Calculated properties

* ordered Sn<sub>0.25</sub>Si<sub>0.25</sub>Ge<sub>0.5</sub> (space group Cm, monoclinic): RPBE electronic density of states near the Fermi level (within about 0.4 eV) 0.085 states/eV per atom